DFT results

We ran DFT (PBEsol) on a hexagonal Hf4GaGeC2(11-20) slab (space group P-6m2) (4.9 Å slab) and found that its surface formation energy is 2.47 J m-2.

When an orthorhombic ScGe2(001) slab (space group Cmcm) (7.6 Å slab) is calculated with r2SCAN+SOC (remark: doubtful: it includes the strain energy of another functional's geometry), the surface formation energy is 1.15 J m-2.

When an orthorhombic NbSn(001) slab (space group Cmcm) (11.1 Å slab) is calculated with MS-PBEl (remark: doubtful: it includes the strain energy of another functional's geometry), the surface formation energy is 2.00 J m-2.

When a tetragonal YbNi2B2C(100) slab (space group I4/mmm) (3.5 Å slab) is calculated with MACE-MPA-0 (machine-learned potential), the surface formation energy is 1.76 J m-2.